Ni4Ga3Al in R3 was studied in DFT-r2SCAN, where its nearest neighbours (Ni–Al) equals 2.39 Å and its nearest neighbours (Ni–Ga) equals 2.39 Å.
Within DFT-r2SCAN, Y6Ru2Al in Immm is found to have a nearest neighbours (Ru–Ru) of 2.59 Å, a nearest neighbours (Y–Ru) of 2.73 Å, a nearest neighbours (Ru–Al) of 3.00 Å and a nearest neighbours (Y–Al) of 3.12 Å.
Ir3Pt in R-3m was studied in DFT-r2SCAN, where its nearest neighbours (Ir–Ir) equals 2.69 Å and its nearest neighbours (Pt–Pt) equals 2.74 Å.
LiAgF6 in R-3 was studied in DFT-r2SCAN, where its nearest neighbours (Ag–F) equals 1.89 Å and its nearest neighbours (Li–F) equals 2.02 Å.
Within r2SCAN+U, LiAc3Co2O9 in P-3m1 is found to have a nearest neighbours (Co–O) of 1.82 Å, a nearest neighbours (Li–O) of 2.05 Å and a nearest neighbours (Ac–O) of 2.74 Å.
Ca2NiRhZn in Imm2 was studied in DFT-r2SCAN, where its nearest neighbours (Ni–Zn) equals 2.48 Å, its nearest neighbours (Ni–Rh) equals 2.54 Å and its nearest neighbours (Ca–Ni) equals 2.95 Å.
Within DFT-r2SCAN, Fe3NiPd12 in P4/mmm is found to have a nearest neighbours (Fe–Pd) of 2.69 Å, a nearest neighbours (Pd–Pd) of 2.72 Å and a nearest neighbours (Ni–Pd) of 2.73 Å.
FrUSe3 in Pm-3m was studied in r2SCAN+rVV10, where its nearest neighbours (U–Se) equals 2.74 Å and its nearest neighbours (Fr–Se) equals 3.87 Å.